{"compound": "Co3NiSi8", "space_group": "Pm-3m, #221", "system": "dilute B_Si", "method": "r²SCAN", "enthalpy of solution at saturation [eV]": 1.71, "relaxation volume ΔV_rel [Å³ per solute atom]": -4.7, "binding energy Eb of the most strongly bound adjacent solute–vacancy pair [eV]": 0.39}